Calculated properties

At the DFT (r2SCAN) level, tetragonal Er5Pt3 (I4/mcm) (remark: 4f moments left out) shows a net magnetic moment of 0.2 μB per atom.
At the r2SCAN+rVV10 level, CaBiO2Cl (P21/m) shows a hole mass in the heaviest direction of 2.62 mₑ, a holes' distance to the next band at their edge of 0.54 eV, an electrons' least distance to the next band, among the states near their edge of 0.39 eV and a holes' least distance to the next band, among the states near their edge of 0.27 eV.
At the DFT (r2SCAN) level, weberite lead antimonate (Ima2) shows a binding energy of a hydrogen-like donor of 28.68 meV, an orbital radius of a hydrogen-like donor of 10.5 Å and a static permittivity that screens a point charge of 24.0.
At the r2SCAN+rVV10 level, trigonal zirconium phosphite (P-3) shows a formation energy of -2.3 eV per atom.